Calculated properties

crystal & space group & method & result \\
\hline
Hf$_2$Sb & I4/mmm & r2SCAN & imaginary part of the interband dielectric function at 3 eV 22; imaginary part of the interband dielectric function at 5 eV 10 \\
AgSb$_4$ & P2$_1$/c & r2SCAN+rVV10 & imaginary part of the interband dielectric function at 3 eV 20; imaginary part of the interband dielectric function at 5 eV 6.3 \\
RhCuIn$_2$ & P4/mmm & r2SCAN & imaginary part of the interband dielectric function at 0.5 eV 32; imaginary part of the interband dielectric function at 0.75 eV 27; imaginary part of the interband dielectric function at 1 eV 22; imaginary part of the interband dielectric function at 1.25 eV 9.5; imaginary part of the interband dielectric function at 1.5 eV 6.2; imaginary part of the interband dielectric function at 2 eV 9.4 \\
SrPd6As4 & P-6m2 & r2SCAN & imaginary part of the interband dielectric function at 3 eV 11; imaginary part of the interband dielectric function at 5 eV 7.1 \\